Crystal, Space group, Functional, Result
Mg2TaPd9, "P4/mmm, #123", r²SCAN, "electrons per atom (filled shells, Ta 5d) 3.6; band centre from the Fermi level (filled shells, Ta 5d) -3.39 eV; electrons per atom (filled shells, Pd 4d) 9.4; band centre from the Fermi level (filled shells, Pd 4d) -2.77 eV"
La2AuGa3Al4, "P-4m2, #115", r²SCAN, "electrons per atom (filled shells, La 5d) 2.2; band centre from the Fermi level (filled shells, La 5d) -2.52 eV; electrons per atom (filled shells, La 4f) 0.2; band centre from the Fermi level (filled shells, La 4f) -1.67 eV; electrons per atom (filled shells, Au 5d) 9.5; band centre from the Fermi level (filled shells, Au 5d) -5.60 eV"
TeSe2, "R-3m, #166", r2SCAN+rVV10, "electrons per atom (filled shells, Te 5s) 2.0; band centre from the valence band top (filled shells, Te 5s) -11.48 eV; electrons per atom (filled shells, Te 5p) 3.2; electrons per atom (filled shells, Se 4p) 4.4; band centre from the valence band top (filled shells, Se 4p) -2.56 eV"
La2ScSnO, P4/mmm, r²SCAN, "electrons per atom (filled shells, Sn 5s) 1.3; band centre from the Fermi level (filled shells, Sn 5s) -7.36 eV; electrons per atom (filled shells, Sn 5p) 2.8; band centre from the Fermi level (filled shells, Sn 5p) -2.17 eV; electrons per atom (filled shells, O 2p) 4.8; band centre from the Fermi level (filled shells, O 2p) -5.83 eV"
Rb2Tl3NpO6, "C2/m, #12", r²SCAN, "electrons per atom (filled shells, Np 6d) 1.8; band centre from the valence band top (filled shells, Np 6d) -3.80 eV; electrons per atom (filled shells, Np 5f) 3.5; band centre from the valence band top (filled shells, Np 5f) -2.19 eV; electrons per atom (filled shells, O 2p) 4.7; band centre from the valence band top (filled shells, O 2p) -2.26 eV"
TiMo2, "I4/mmm, #139", r²SCAN, "electrons per atom (filled shells, Ti 3d) 2.8; band centre from the Fermi level (filled shells, Ti 3d) -1.53 eV; electrons per atom (filled shells, Mo 4d) 5.3; band centre from the Fermi level (filled shells, Mo 4d) -2.09 eV"
Li2Ni3F8, "C2/m, #12", r2SCAN+U, "electrons per atom (filled shells, Ni 3d) 8.2; band centre from the valence band top (filled shells, Ni 3d) -1.78 eV; electrons per atom (filled shells, F 2p) 5.7; band centre from the valence band top (filled shells, F 2p) -3.12 eV"
Na2Ba2B10O17(OH)2, C2, r²SCAN, "electrons per atom (filled shells, O 2p) 5.0; band centre from the valence band top (filled shells, O 2p) -3.32 eV"
La2Ga4Al3, "Cmce, #64", r²SCAN, "electrons per atom (filled shells, Ga 4p) 2.0; band centre from the Fermi level (filled shells, Ga 4p) -2.77 eV; electrons per atom (filled shells, Al 3p) 2.0; band centre from the Fermi level (filled shells, Al 3p) -3.48 eV"
Ac2BiN, "P4/nmm, #129", r2SCAN+rVV10, "electrons per atom (filled shells, Bi 6p) 3.6; band centre from the valence band top (filled shells, Bi 6p) -1.40 eV; electrons per atom (filled shells, N 2p) 3.8; band centre from the valence band top (filled shells, N 2p) -2.13 eV"
C12H14CoN4O6, P-1, r2SCAN+rVV10, "electrons per atom (filled shells, Co 3d) 7.2; band centre from the valence band top (filled shells, Co 3d) -1.84 eV; electrons per atom (filled shells, C 2p) 2.4; band centre from the valence band top (filled shells, C 2p) -6.08 eV; electrons per atom (filled shells, O 2p) 4.8; band centre from the valence band top (filled shells, O 2p) -4.63 eV"
BaMgIn2Ga2, "P-3m1, #164", r²SCAN, "electrons per atom (filled shells, Ba 5p) 5.9; band centre from the Fermi level (filled shells, Ba 5p) -13.85 eV; electrons per atom (filled shells, In 5s) 1.2; band centre from the Fermi level (filled shells, In 5s) -5.51 eV; electrons per atom (filled shells, In 5p) 2.4; band centre from the Fermi level (filled shells, In 5p) -2.99 eV"
Ce3Au6Sn5, "Pmmn, #59", r²SCAN, "electrons per atom (filled shells, Ce 5d) 2.2; band centre from the Fermi level (filled shells, Ce 5d) -2.64 eV; electrons per atom (filled shells, Ce 4f) 1.2; band centre from the Fermi level (filled shells, Ce 4f) -0.53 eV; electrons per atom (filled shells, Au 5d) 9.6; band centre from the Fermi level (filled shells, Au 5d) -4.99 eV"
K2MnSb2Se6, "C2/m, #12", r2SCAN+rVV10, "electrons per atom (filled shells, Sb 5p) 2.4; electrons per atom (filled shells, Se 4p) 4.7; band centre from the Fermi level (filled shells, Se 4p) -2.71 eV"
Zr3C2, "R-3m, #166", r²SCAN, "electrons per atom (filled shells, Zr 4d) 2.8; electrons per atom (filled shells, C 2p) 3.3; band centre from the Fermi level (filled shells, C 2p) -3.21 eV"
NaSr2LaTi4O12, "P-42m, #111", r²SCAN, "electrons per atom (filled shells, O 2p) 5.0; band centre from the valence band top (filled shells, O 2p) -2.32 eV"
AsP3, "Pm, #6", r2SCAN+rVV10, "electrons per atom (filled shells, As 4s) 1.7; band centre from the valence band top (filled shells, As 4s) -10.71 eV; electrons per atom (filled shells, As 4p) 3.1; band centre from the valence band top (filled shells, As 4p) -4.09 eV; electrons per atom (filled shells, P 3p) 3.3; band centre from the valence band top (filled shells, P 3p) -4.19 eV"
SrPdBi2, "P4/nmm, #129", r2SCAN+rVV10, "electrons per atom (filled shells, Pd 4d) 9.4; band centre from the Fermi level (filled shells, Pd 4d) -3.05 eV; electrons per atom (filled shells, Bi 6s) 1.8; band centre from the Fermi level (filled shells, Bi 6s) -10.89 eV; electrons per atom (filled shells, Bi 6p) 3.7; band centre from the Fermi level (filled shells, Bi 6p) -2.38 eV"
C11H14Cl2F4N2OOs, "P-1, #2", r2SCAN+rVV10, "electrons per atom (filled shells, N 2p) 2.5; band centre from the valence band top (filled shells, N 2p) -7.70 eV; electrons per atom (filled shells, H 1s) 0.6; band centre from the valence band top (filled shells, H 1s) -7.59 eV; electrons per atom (filled shells, Os 5d) 5.6; band centre from the valence band top (filled shells, Os 5d) -3.85 eV"
Eu3HgO, "Pm-3m, #221", r2SCAN+rVV10, "electrons per atom (filled shells, O 2p) 4.8; band centre from the Fermi level (filled shells, O 2p) -4.84 eV"
HfCoGa, P-62m, r²SCAN, "electrons per atom (filled shells, Hf 5d) 3.1; band centre from the Fermi level (filled shells, Hf 5d) -2.44 eV; electrons per atom (filled shells, Co 3d) 7.9; band centre from the Fermi level (filled shells, Co 3d) -1.86 eV; electrons per atom (filled shells, Ga 4s) 1.1; band centre from the Fermi level (filled shells, Ga 4s) -7.00 eV"
InSnCl3, "R3c, #161", r2SCAN+rVV10, "electrons per atom (filled shells, In 5s) 1.9; band centre from the valence band top (filled shells, In 5s) -1.81 eV; electrons per atom (filled shells, In 5p) 0.8; electrons per atom (filled shells, Sn 5s) 1.8; band centre from the valence band top (filled shells, Sn 5s) -4.59 eV; electrons per atom (filled shells, Sn 5p) 1.4"
HfTaPd6, "P6_3/mmc, #194", r²SCAN, "electrons per atom (filled shells, Hf 5d) 2.8; band centre from the Fermi level (filled shells, Hf 5d) -3.88 eV; electrons per atom (filled shells, Ta 5d) 3.7; band centre from the Fermi level (filled shells, Ta 5d) -3.45 eV; electrons per atom (filled shells, Pd 4d) 9.2; band centre from the Fermi level (filled shells, Pd 4d) -3.87 eV"
Rb3Se2S, "P-62m, #189", r2SCAN+rVV10, "electrons per atom (filled shells, Rb 4p) 6.0; band centre from the valence band top (filled shells, Rb 4p) -10.84 eV; electrons per atom (filled shells, Se 4p) 4.8; band centre from the valence band top (filled shells, Se 4p) -1.64 eV; electrons per atom (filled shells, S 3p) 4.9; band centre from the valence band top (filled shells, S 3p) -2.00 eV"
Ca3Mn3(AsO4)4, "P2_1/c, #14", r2SCAN+U, "electrons per atom (filled shells, Mn 3d) 5.2; band centre from the valence band top (filled shells, Mn 3d) -2.53 eV; electrons per atom (filled shells, As 4s) 0.5; band centre from the valence band top (filled shells, As 4s) -9.33 eV; electrons per atom (filled shells, As 4p) 1.2; band centre from the valence band top (filled shells, As 4p) -5.74 eV"
Ba4Pd2Si21, Ama2, r²SCAN, "electrons per atom (filled shells, Ba 5p) 6.0; band centre from the Fermi level (filled shells, Ba 5p) -14.21 eV; electrons per atom (filled shells, Pd 4d) 9.3; band centre from the Fermi level (filled shells, Pd 4d) -3.61 eV; electrons per atom (filled shells, Si 3p) 2.9; band centre from the Fermi level (filled shells, Si 3p) -4.04 eV"
Zr2VPdN, P4/mmm, r²SCAN, "electrons per atom (filled shells, Zr 4d) 2.8; band centre from the Fermi level (filled shells, Zr 4d) -2.44 eV; electrons per atom (filled shells, V 3d) 3.7; band centre from the Fermi level (filled shells, V 3d) -1.66 eV; electrons per atom (filled shells, Pd 4d) 9.2; band centre from the Fermi level (filled shells, Pd 4d) -3.50 eV"
RhV2S6, C2/m, r2SCAN+rVV10, "electrons per atom (filled shells, Rh 4d) 7.9; band centre from the Fermi level (filled shells, Rh 4d) -2.44 eV; electrons per atom (filled shells, V 3d) 3.8; band centre from the Fermi level (filled shells, V 3d) -2.62 eV; electrons per atom (filled shells, S 3p) 4.3; band centre from the Fermi level (filled shells, S 3p) -3.35 eV"
Cu2Al6O5(BO3)4, "Cm, #8", r2SCAN+U, "electrons per atom (filled shells, Cu 3d) 9.2; band centre from the valence band top (filled shells, Cu 3d) -3.04 eV; electrons per atom (filled shells, Al 3p) 0.7; band centre from the valence band top (filled shells, Al 3p) -4.72 eV; electrons per atom (filled shells, B 2p) 1.1; band centre from the valence band top (filled shells, B 2p) -4.94 eV"
C8H20CdI4N2, "P2/c, #13", r2SCAN+rVV10, "electrons per atom (filled shells, N 2p) 2.4; band centre from the valence band top (filled shells, N 2p) -6.85 eV; electrons per atom (filled shells, H 1s) 0.6; band centre from the valence band top (filled shells, H 1s) -5.99 eV; electrons per atom (filled shells, Cd 4d) 10; band centre from the valence band top (filled shells, Cd 4d) -7.49 eV"
Ca3ZnAl3Si2, P-62m, r²SCAN, "electrons per atom (filled shells, Zn 3d) 9.9; band centre from the Fermi level (filled shells, Zn 3d) -7.82 eV; electrons per atom (filled shells, Al 3p) 2.6; band centre from the Fermi level (filled shells, Al 3p) -3.33 eV; electrons per atom (filled shells, Si 3p) 3.6; band centre from the Fermi level (filled shells, Si 3p) -2.57 eV"
TiCuAl, "Cmcm, #63", r²SCAN, "electrons per atom (filled shells, Ti 3d) 3.0; band centre from the Fermi level (filled shells, Ti 3d) -1.79 eV; electrons per atom (filled shells, Cu 3d) 9.7; band centre from the Fermi level (filled shells, Cu 3d) -3.89 eV; electrons per atom (filled shells, Al 3p) 2.7; band centre from the Fermi level (filled shells, Al 3p) -3.32 eV"